Simulation summary

BiInCl$_{4}$ (space group C2/c, #15) by r2SCAN+rVV10 shifted to the HSE06 gap -> n (λ = 589 nm, E nearly ⊥ ab) 2.09, n (E ∥ b, λ = 589 nm) 2.12, index of refraction at 5° to the a-axis for a wavelength of 589 nm 2.21
Sb$_{3}$O$_{6}$TeCl (space group Cm, #8) by r2SCAN+rVV10 shifted to the HSE06 gap -> principal refractive index at 589 nm (axis inclined 54° to c) 1.91, index of refraction at 22° to the a-axis for a wavelength of 589 nm 1.97, n (E ∥ b, λ = 589 nm) 2.11
RbAg2PSe3S (space group Cm) by r2SCAN+rVV10 shifted to the HSE06 gap -> index of refraction at 23° to the a-axis for a wavelength of 589 nm 2.55, n (E ∥ b, λ = 589 nm) 2.76, principal refractive index at 589 nm (axis inclined 62° to c) 2.78
FrBe$_{2}$(BO$_{3}$)F$_{2}$ (space group R32, #155) by r2SCAN shifted to the HSE06 gap -> index of refraction at 589 nm for light polarized perpendicular to the c-axis 1.55, refractive index n$_{c}$ at 589 nm 1.51
CrSnTaO$_{6}$ (space group P-31c, #163) by r2SCAN+U shifted to the HSE06 gap -> index of refraction at 589 nm for light polarized perpendicular to the c-axis 2.24, refractive index n$_{c}$ at 589 nm 2.14
KLaCdCl6 (space group P-31c) by r2SCAN+rVV10 shifted to the HSE06 gap -> index of refraction at 589 nm for light polarized perpendicular to the c-axis 1.73, refractive index n$_{c}$ at 589 nm 1.70
CaY$_{2}$Te$_{4}$ (space group Cmcm, #63) by r2SCAN+rVV10 shifted to the HSE06 gap -> refractive index n along [100] at λ = 589 nm 3.29, n (E ∥ b, λ = 589 nm) 3.17, refractive index n$_{c}$ at 589 nm 3.15
laihunite (Fe$_{3}$Si$_{2}$O$_{8}$) by r2SCAN+U shifted to the HSE06 gap -> n (E ∥ b, λ = 589 nm) 2.02, refractive index (589 nm, nearly ⊥ bc plane) 2.03, principal refractive index at 589 nm (axis inclined 7° to c) 2.05
CsHTe (space group Amm2, #38) by r2SCAN+rVV10 shifted to the HSE06 gap -> refractive index n along [100] at λ = 589 nm 2.98, n (E ∥ b, λ = 589 nm) 2.01, refractive index n$_{c}$ at 589 nm 1.98
T′-phase Nd$_{2}$CuO$_{4}$ by r2SCAN shifted to the HSE06 gap -> index of refraction at 589 nm for light polarized perpendicular to the c-axis 2.63, refractive index n$_{c}$ at 589 nm 1.99
C$_{15}$H$_{7}$F$_{3}$N$_{2}$OS (space group P-1, #2) by r2SCAN+rVV10 shifted to the HSE06 gap -> principal refractive index at 589 nm (45° from b) 1.64, principal refractive index at 589 nm (axis inclined 47° to c) 1.82, index of refraction at 27° to the a-axis for a wavelength of 589 nm 2.06
SrZnOTe (space group Cmc2$_{1}$, #36) by r2SCAN shifted to the HSE06 gap -> refractive index n along [100] at λ = 589 nm 2.56, n (E ∥ b, λ = 589 nm) 2.36, refractive index n$_{c}$ at 589 nm 2.36
C$_{3}$H$_{6}$N$_{4}$O (space group P2$_{1}$/c, #14) by r2SCAN+rVV10 shifted to the HSE06 gap -> n (E ∥ b, λ = 589 nm) 1.58, principal refractive index at 589 nm (axis inclined 48° to c) 1.64, index of refraction at 17° to the a-axis for a wavelength of 589 nm 1.70
Ho$_{2}$SiI$_{2}$ (space group R-3m, #166) by r2SCAN+rVV10 shifted to the HSE06 gap -> index of refraction at 589 nm for light polarized perpendicular to the c-axis 1.84, refractive index n$_{c}$ at 589 nm 3.29
CsNpGe$_{2}$Br$_{8}$ (space group R-3, #148) by r2SCAN+rVV10 shifted to the HSE06 gap -> index of refraction at 589 nm for light polarized perpendicular to the c-axis 2.03, refractive index n$_{c}$ at 589 nm 1.95
Gd2WO6 (space group C2/c) by r2SCAN shifted to the HSE06 gap -> n (E ∥ b, λ = 589 nm) 2.10, n (λ = 589 nm, E nearly ⊥ ab) 2.14, index of refraction at 7° to the a-axis for a wavelength of 589 nm 2.19
InGaMoO$_{6}$ (space group P4$_{2}$nm, #102) by r2SCAN shifted to the HSE06 gap -> index of refraction at 589 nm for light polarized perpendicular to the c-axis 2.48, refractive index n$_{c}$ at 589 nm 2.52
Tl$_{2}$SrP$_{2}$O$_{6}$ (space group C2/m, #12) by r2SCAN shifted to the HSE06 gap -> principal refractive index at 589 nm (axis inclined 8° to c) 1.94, n (E ∥ b, λ = 589 nm) 1.95, refractive index (589 nm, nearly ⊥ bc plane) 1.97
C$_{14}$H$_{18}$N$_{4}$Se$_{2}$ (space group P-1, #2) by r2SCAN+rVV10 shifted to the HSE06 gap -> principal refractive index at 589 nm (axis inclined 39° to c) 1.77, principal refractive index at 589 nm (40° from b) 1.90, index of refraction at 14° to the a-axis for a wavelength of 589 nm 2.12
K$_{2}$Fe(CO$_{3}$)$_{2}$ (space group C2/m, #12) by r2SCAN+U shifted to the HSE06 gap -> RI (λ = 589 nm, ⊥ ab plane) 1.56, refractive index n along [100] at λ = 589 nm 1.75, n (E ∥ b, λ = 589 nm) 1.75
C$_{13}$H$_{18}$N$_{2}$O$_{2}$S (space group P-1, #2) by r2SCAN+rVV10 shifted to the HSE06 gap -> principal refractive index at 589 nm (axis inclined 43° to c) 1.70, index of refraction at 35° to the a-axis for a wavelength of 589 nm 1.77, principal refractive index at 589 nm (16° from b) 1.80
CsAgZn$_{2}$Cl$_{6}$ (space group C2/c, #15) by r2SCAN+rVV10 shifted to the HSE06 gap -> refractive index n$_{c}$ at 589 nm 1.74, n (E ∥ b, λ = 589 nm) 1.77, refractive index at 589 nm normal to the bc plane 1.78
KFe$_{4}$(PO$_{4}$)$_{3}$ (space group P2$_{1}$/c, #14) by r2SCAN+U shifted to the HSE06 gap -> n (λ = 589 nm, E nearly ⊥ ab) 1.70, n (E ∥ b, λ = 589 nm) 1.71, index of refraction at 7° to the a-axis for a wavelength of 589 nm 1.72
K3Na3MgCl8 (space group R-3m) by r2SCAN+rVV10 shifted to the HSE06 gap -> index of refraction at 589 nm for light polarized perpendicular to the c-axis 1.58, refractive index n$_{c}$ at 589 nm 1.59